CuScTe$_2$ (I$\bar{4}$2d) by SevenNet-l3i5 (machine-learned potential) => min. optical phonon freq. at Γ (imag. as negative) 39.32 cm⁻¹
ZnGa$_2$GeO$_6$ (P$\bar{3}$m1) by BEEF-vdW => min. optical phonon freq. at Γ (imag. as negative) 46.64 cm⁻¹
LuCr$_2$Ga$_2$ (I4/mmm) by MACE-MPA-0 (machine-learned potential) => min. optical phonon freq. at Γ (imag. as negative) -92.35 cm⁻¹
GeH$_3$Br (Cmc2$_1$) by r2SCAN+D3(BJ) => min. optical phonon freq. at Γ (imag. as negative) 41.73 cm⁻¹
Ba$_2$In (P$\bar{6}$2m) by PBEsol => min. optical phonon freq. at Γ (imag. as negative) 37.71 cm⁻¹
MnFe3Co2Ni2 (Amm2) by MACE-MPA-0 (machine-learned potential) => min. optical phonon freq. at Γ (imag. as negative) 114.5 cm⁻¹
WAg$_7$ (I4/mmm) by PET-OMat-S (machine-learned potential) => min. optical phonon freq. at Γ (imag. as negative) 81.17 cm⁻¹
CsAuC$_2$ (P4$_2$/mmc) by PET-OMat-S+D3(BJ) (machine-learned potential) => min. optical phonon freq. at Γ (imag. as negative) 15.86 cm⁻¹
C$_4$H$_{14}$Cl$_2$CoN$_2$O$_6$ (P2$_1$/c) by r2SCAN => min. optical phonon freq. at Γ (imag. as negative) 48.35 cm⁻¹
Ag$_5$Li$_3$ (P4/mmm) by PET-MAD-S 1.6 (machine-learned potential) => min. optical phonon freq. at Γ (imag. as negative) 40.01 cm⁻¹
CsUO3Br (P21/m), +2% uniaxial strain along [010] by PBEsol => min. optical phonon freq. at Γ (imag. as negative) 26.85 cm⁻¹, average high-frequency dielectric constant 3.800, zero-frequency electronic refractive index (directional average) 1.949
NaCrSe$_2$ (P$\bar{3}$m1) by LDA => min. optical phonon freq. at Γ (imag. as negative) 129.5 cm⁻¹
CsBe4As3 (P4/mmm) by PBEsol => min. optical phonon freq. at Γ (imag. as negative) 61.03 cm⁻¹
Co$_2$Cu$_2$Al$_3$ (I4mm) by PET-OMat-S (machine-learned potential) => min. optical phonon freq. at Γ (imag. as negative) 116.3 cm⁻¹
Sc2Ag2Cu2MgIn (P-4m2) by PBEsol => min. optical phonon freq. at Γ (imag. as negative) 47.34 cm⁻¹
Li$_2$CdSiSe$_2$Te$_2$ (Fmm2) by MACE-MPA-0 (machine-learned potential) => min. optical phonon freq. at Γ (imag. as negative) 42.01 cm⁻¹